{"formula": "indium nitride (InN)", "sg": "P6₃mc, no. 186", "case": "substitutional Se on the N site at the (101̄0) IDB*, q = +1", "xc": "DFT-r2SCAN", "remark": "not checked against measurements", "ΔE_seg (site adjacent to the fault plane, nearest position, negative = segregation favored) [eV]": -0.002, "ΔE_seg (most favorable site near the fault, negative = segregation favored) [eV]": -0.056}
{"formula": "oxygen vacancy (V_O) close to the interface between amorphous Al₂O₃ and amorphous InGaZnO₄", "case": "d = 0.7 Å from interface 2 into a-InGaZnO₄, first shell 1 Al / 1 Ga / 1 In", "xc": "DFT-HSE06", "remark": "one site in one model; one charge is only metastable; the glass itself may hold the carrier; not converged with the cell's size; a lower structure may be missing; this method missed its lab check", "(+2/0) charge transition level above the a-InGaZnO₄ VBM [eV]": 3.01, "E_c − E(+2/0), amorphous InGaZnO₄ [eV]": -0.39, "(+2/0) charge transition level above the a-Al₂O₃ VBM [eV]": 2.89, "E_c − E(+2/0), amorphous Al₂O₃ [eV]": 2.55}
{"formula": "interstitial F in amorphous In-Zn oxide (In:Zn = 1:1)", "case": "charge -1, as a fluoride ion, with F bonded to In at 2.12 Å, Zn at 2.27 Å, Zn at 2.38 Å", "xc": "DFT-r2SCAN", "remark": "a learned potential made the glass", "highest defect-mode frequency in the harmonic, fixed-host approximation [cm⁻¹]": 380, "QTAIM charge of that F atom [e]": -0.81}
{"formula": "RuSi", "sg": "Pm-3m", "case": "Pt on Ru's site", "xc": "DFT-r2SCAN", "relaxation volume in a 216-site supercell [Å³]": 4.4, "distance from the point-defect atom to the closest silicon atom [Å]": 2.60, "Q_Bader(Pt), defect atom [e]": -1.13}
{"formula": "an adatom of H on free-standing monolayer antimonene (buckled honeycomb)", "xc": "r2SCAN+rVV10", "remark": "not checked against measurements", "binding energy of the free neutral atom to the sheet (positive if bound) [eV]": 1.25}
{"formula": "amorphous In-Ga-Zn oxide (In:Ga:Zn = 5:1:3)", "case": "O atom (bonded to 2 In and 2 Zn; 3.46 Å from the defect) at an O vacancy (charge 0; the missing O was bonded to 2 In and 2 Zn; nearest metals Zn at 1.7 Å, Zn at 1.8 Å, In at 2.4 Å, In at 2.7 Å and Zn at 2.7 Å)", "xc": "DFT-r2SCAN", "remark": "not checked against measurements; a learned potential made the glass; with the core hole its sign may differ", "initial-state O 1s core-level shift (CLS) from the mean O binding energy in the defect-free film [eV]": 0.01, "O 1s binding energy shift in the initial-state approximation, relative to the same atom without the defect [eV]": -0.10}
{"formula": "gaseous RuF2", "case": "name: ruthenium difluoride", "xc": "B2GP-PLYP-D3(BJ)//ωB97X-D3(BJ)", "remark": "not checked against measurements", "vertical ionization energy [eV]": 10.59, "adiabatic IE [eV]": 10.40, "vertical electron affinity EA_v [eV]": 1.92, "adiabatic electron affinity EA_ad [eV]": 2.00, "anion VDE [eV]": 2.10}
{"formula": "amorphous HfO2 with 6.7 OH per nm²", "case": "Zr atom (bonded to 4 N, and to O of the surface) of intact adsorbed Zr(NMe2)4, coverage 0.84 per nm²", "xc": "PBEsol ΔSCF on r2SCAN+rVV10 geometries", "remark": "not checked against measurements; one small patch, and a learned potential made the glass; at best metastable, as a reacted form is lower; a bond of the surface opens; less sure for a transition metal in a compound", "core-level Zr 3d5/2 binding-energy shift (relative to Zr bonded to 4 N in gaseous Zr(NMe2)4) [eV]": -0.09}
{"formula": "C(CH₂CH₃)CH₂CH₂CHCHCH ring adsorbed on Ru(0001)", "xc": "RPBE//rev-vdW-DF2", "remark": "the same calculation in rev-vdW-DF2 missed its lab check", "chemisorption or physisorption energy (negative if bound) [eV]": -0.40, "formation energy ΔE_f with respect to gaseous CH₄ and H₂ [eV]": 8.29}
{"formula": "wurtzite Al0.75Sc0.25N with Mg on 12.5% of the cation sites and compensating vacancies on 4.17% of the N sites", "case": "stress-free, one quasi-random Al30Sc12Mg6N46 cell", "xc": "r2SCAN+rVV10", "low-frequency dielectric constant for E ⊥ c, clamped cell": 9.37, "ε_∥(0) for E ∥ c at fixed strain": 13.45}
{"formula": "wurtzite AlN", "case": "Mg atom occupying an Al lattice site paired with a vacancy on the Al sublattice (Mg_Al–V_Al), lowest formation energy configuration for each q", "xc": "DFT-HSE06", "remark": "the spin is unsure; the pair may not be bound; its two charges lie on unlike sites or axes; not checked against measurements", "thermodynamic transition level ε(-1/-2) relative to the valence band maximum at a hydrostatic volumetric strain of -1.5% [eV]": 2.320, "thermodynamic transition level ε(-1/-2) relative to the valence band maximum at a hydrostatic volumetric strain of +1.5% [eV]": 2.294, "CTL (-1/-2) referenced to the valence band edge, -2% in-plane biaxial strain on (001) [eV]": 2.612, "CTL (-1/-2) referenced to the valence band edge, +2% in-plane biaxial strain on (001) [eV]": 2.000, "ε(-1/-2) − E_VBM for the lowest-energy orientation under [100] uniaxial stress at -1% strain [eV]": 2.354, "ε(-1/-2) − E_VBM for the lowest-energy orientation under [100] uniaxial stress at +1% strain [eV]": 2.232}
{"formula": "Cu", "sg": "Fm3̄m, no. 225", "case": "S–vacancy complex, equilibrium vacancies, 1 bar H₂S + 1 bar H₂, compound formation excluded", "xc": "r2SCAN+rVV10 on rescaled r2SCAN geometries", "remark": "not checked against measurements", "base-10 logarithm of the solid solubility of sulfur at 100 °C in atoms per matrix atom": -10.8, "base-10 logarithm of the solid solubility of sulfur at 400 °C in atoms per matrix atom": -6.6, "base-10 logarithm of the solid solubility of sulfur at 800 °C in atoms per matrix atom": -4.5}
{"formula": "a 5-layer stack of WS2 in AbA CaC AbA BaB AcA stacking", "case": "sites lettered from the bottom, anions in capitals", "xc": "HSE06-D3(BJ) on r2SCAN+rVV10 geometries", "remark": "not checked against measurements", "Δφ (electrostatic potential in vacuum, above minus below) [mV]": -49.6, "2D polarization P_z (+z upward, normal to the layers) [pC/m]": -0.439}
{"formula": "amorphous SiO2", "case": "reaction Si-O + H2 → Si-H + H-O of one molecule with one Si-O bond, at one 1.64 Å bond picked for a low product, with the attacked Si bonded to 4 O, and the leaving O to 2 Si at an angle of 157° to the bond", "xc": "r2SCAN+rVV10", "remark": "not checked against measurements; a learned potential made the glass", "ΔE(free molecule + empty glass → pre-reaction complex) [eV]": 0.10}
{"formula": "the gas-phase dissociation RuH2(CO) → RuH2 + CO", "xc": "ωB97M-V//ωB97X-D3(BJ)", "remark": "not checked against measurements", "BDE at 0 K [eV]": 2.19}
{"formula": "short-circuited Mo(110)/Hf₀.₅Zr₀.₅O₂(001)/Mo(110) capacitor with a polar Pca2_1 film", "case": "8 cation planes thick, ordered alloy, bcc Mo strained to fit the film, abrupt single-domain model, polarization counted from cubic fluorite, polarized from bottom to top, with one O vacancy between cation planes 5 and 6 from the bottom, on a site that is fourfold in the bulk, one per 79 Å², neutral cell, planes counted from the interface that the polarization points away from", "xc": "r2SCAN+rVV10", "remark": "not checked against measurements", "Bader charge averaged over the cations in cation plane 7 [e]": 2.66, "Bader charge averaged over the cations in cation plane 8 [e]": 2.27}